Simulation summary

crystal, method, remark, result
amorphous Ge₃₅Si₃₅Te₃₀, r2SCAN with HSE06's shift, "a learned potential made the glass; this method failed a lab check: Tauc gap, between like materials", calculated band gap energy by the Tauc method 0.565 eV
amorphous Si55Y40B5 oxynitride with 43% N, r2SCAN with HSE06's shift, a learned potential made the glass, calculated band gap energy by the Tauc method 4.32 eV; n at 633 nm 1.940
amorphous Al59Y29Hf12 oxide, r2SCAN with HSE06's shift, a learned potential made the glass, calculated band gap energy by the Tauc method 5.89 eV; n at 633 nm 1.821
amorphous 53.4SnO₂-30.4ZnO-11.5ZrO₂-4.7In₂O₃ (mol%), r2SCAN with HSE06's shift, a learned potential made the glass, calculated band gap energy by the Tauc method 2.57 eV; n at 633 nm 2.066